DFT results

AgZn5 (Cmmm), uniaxial strain ε = -1.5% along [010]
functional: HSE
calculated band-gap energy: 0.00 eV